Task: estimate the r2SCAN+U+rVV10 result for the (110) surface of LuCu2O4 (I41/a) (remark: may be polar).
Answer: surface energy 1.94 J/m2

Q: What does G0W0@r2SCAN (with r2SCAN's spin-orbit coupling added) give for monoclinic Ag2HgSiSe3S (Cm, #8)?
A: The theoretical least direct gap by G0W0 with spin-orbit coupling is 1.33 eV and the theoretical excess of the least direct gap over the band gap by G0W0 with spin-orbit coupling is 0.05 eV.

Q: What does r2SCAN give for orthorhombic HgSiS3 (Pnma, #62)?
A: The net magnetic moment is 0.00 μB/atom.

Task: estimate the r2SCAN+U result for orthorhombic ScWO4 (Cmmm, #65).
Answer: net magnetic moment 0.00 μB/atom

Q: What does r2SCAN give for a (321)-oriented surface of tetragonal Ti4WGe3 (I4/mcm, #140)?
A: The surface energy is 2.08 J/m2.

Q: What does r2SCAN give for orthorhombic MnSiN2 (Pna2_1, #33)?
A: The density is 4.31 g/cm³, the energy above competing phases is 7 meV/atom and the cohesive energy is 5.41 eV/atom.
In the lab, it shows a density of 4.22 g/cm³ (β-NaFeO2 type, directly measured, not X-ray).

Task: estimate the r2SCAN result for a (100)-oriented surface of monoclinic RhHfF7 (P2_1/c, #14).
Answer: surface energy 0.69 J/m2

Task: estimate the r2SCAN+rVV10 result for trigonal K2SbOF5 (P3_1, #144).
Answer: formation energy -2.68 eV/atom

Task: estimate the DD-r2SCANH with spin-orbit coupling result for scheelite LiYF4.
Answer: excess of the least direct gap over the band gap by DD-r2SCANH 0.00 eV

Q: What does HSE06 give for cubic BaVF7 (Pa-3, #205)?
A: The theoretical least direct gap is 4.55 eV.

Q: What does r2SCAN give for orthorhombic Sc2TiB5 (Cmcm, #63)?
A: The density is 3.91 g/cm³, the cohesive energy is 6.34 eV/atom and the states at Fermi level is 0.312 per eV per atom.

Q: What does r2SCAN give for tetragonal ordered MnNi2In0.5Ga0.5 (P4/mmm, #123)?
A: The bulk modulus is 152 GPa.

Q: What does r2SCAN+U give for trirutile Cr2MoO6?
A: The overpotential of oxygen evolution is 0.64 V, the free energy of the step from OH to O is 1.07 eV, the free energy of adsorbed OH is 1.04 eV and the distance from 1.6 eV of the free energy of the step from OH to O is 0.53 eV.

Q: What does r2SCAN give for tetragonal Ru4Zn2Si3 (I4/mmm, #139)?
A: The volume is 12.7 Å³/atom.

Task: estimate the r2SCAN result for tetragonal Pt2MnAl (I4/mmm, #139) (elements: metals).
Answer: energy of the cheapest swap of two unlike atoms 0.10 eV

Q: What does r2SCAN give for trigonal Sc3TlB5 (P-3m1, #164)?
A: The volume is 12.3 Å³/atom.

Task: estimate the r2SCAN result for orthorhombic Zr12Sn2WTcO32 (Fmm2, #42).
Answer: density 6.56 g/cm³, energy above competing phases 105 meV/atom and cohesive energy 6.93 eV/atom

Task: estimate the r2SCAN result for a (11-21)-oriented surface of trigonal Mn2Co3Ge (P-3m1, #164).
Answer: surface energy 2.31 J/m2

Task: estimate the r2SCAN result for tetragonal SrAcAlTiO6 (P4_2/mmc, #131).
Answer: formation energy -3.54 eV/atom

Task: estimate the r2SCAN result for cubic Li26YAu27 (Pm-3m, #221).
Answer: shear modulus 15 GPa and Young's modulus 41 GPa

Q: What does GW (G0W0@r2SCAN) give for kappa-Al2O3?
A: The theoretical band gap is 8.56 eV.
Experiment gives Al2O3 (sapphire, R-3c) a band gap of 9.0 eV (300 K).

Q: What does HSE06 give for Na2Si2O5 (I-4)?
A: The theoretical least direct gap is 5.49 eV.

Task: estimate the r2SCAN result for orthorhombic Cs2Rb2PdTe2Cl2 (Cmcm, #63).
Answer: electronic permittivity by r2SCAN 4.98

Q: What does r2SCAN give for tetragonal PdInSb (P4/nmm, #129)?
A: The formation energy is -0.36 eV/atom.